Computed values

Ga5P2As2Sb in Imm2 | GGA-PBEsol | formation energy -0.28 eV atom⁻¹
Ca3BAsO3 in P63/mmc | GGA-PBEsol | formation energy -2.44 eV atom⁻¹
ZrPtZn in P-62m | PET-OMat-S (machine-learned potential) | formation energy -0.84 eV atom⁻¹
magnesium boronitride in P4/mmm | GGA-PBEsol | formation energy -0.91 eV atom⁻¹
MgPbSe2 in P-3m1 | DFT-LDA | formation energy -0.84 eV atom⁻¹
BaSrGa4 in F-43m | GGA-PBEsol | formation energy -0.43 eV atom⁻¹
MgHfIrZn in F-43m | r2SCAN meta-GGA | formation energy -0.54 eV atom⁻¹
Cd3HgS2Se2 in P3m1 | GGA-PBEsol | formation energy -0.50 eV atom⁻¹
CdAu2Sn in Pm | optB86b-vdW (remark: doubtful: it includes the strain energy of another functional's geometry) | formation energy -0.17 eV atom⁻¹
Ca3VO4 in Cmmm | r2SCAN meta-GGA (remark: not the ground state) | formation energy -2.92 eV atom⁻¹
TiTaVRh in F-43m | PET-OMAD-S (machine-learned potential) | formation energy -0.33 eV atom⁻¹
Ge5Se6 in C2/m | GGA-PBEsol | formation energy -0.22 eV atom⁻¹
CoAl5 in Pmmm | PET-OMat-S (machine-learned potential) | formation energy -0.12 eV atom⁻¹
Sr3In4O9 in R3 | GGA-PBEsol | formation energy -2.10 eV atom⁻¹
Ag2CdGeTe4 in I-4 | BLYP (remark: doubtful: it includes the strain energy of another functional's geometry) | formation energy -0.21 eV atom⁻¹
NaAlS2 in I-4m2 | GGA-PBEsol | formation energy -1.15 eV atom⁻¹
NbAu in P4/nmm | MACE-MPA-0 (machine-learned potential) | formation energy -0.13 eV atom⁻¹
K3NaC4N4 in Fmm2 | r2SCAN meta-GGA | formation energy -0.38 eV atom⁻¹
MgIn2Se2Te2 in P1 | r²SCAN+D4 | formation energy -0.77 eV atom⁻¹
Ca6HfS8 in Fm-3m | MACE-MPA-0 (machine-learned potential) | formation energy -2.06 eV atom⁻¹
NbVMo2 in Imm2 | PET-OMAD-S (machine-learned potential) | formation energy -0.09 eV atom⁻¹
Mg6HgO7 in R-3m | r2SCAN meta-GGA | formation energy -2.60 eV atom⁻¹
NaAcSeTe in R3m | optB88-vdW | formation energy -1.63 eV atom⁻¹
V3P in Pm-3n | optB88-vdW | formation energy -0.61 eV atom⁻¹